Simulation summary

Crystal & Space group & Functional & Result \\
\hline
ZrMn₃Rh₄Ga₂ & #166 & r2SCAN & site magnetic moment (max.) 3.94 μ_B; magnetic polarization J 0.43 T; absolute spin polarisation at the Fermi level 48 %; E(lowest non-FM order) − E(FM) -61 meV per magnetic atom \\
ZrTiVO6 & Ama2 & r2SCAN+U & site magnetic moment (max.) 0.77 μ_B; magnetic polarization J 0.00 T; E(lowest non-FM order) − E(FM) -1 meV per magnetic atom \\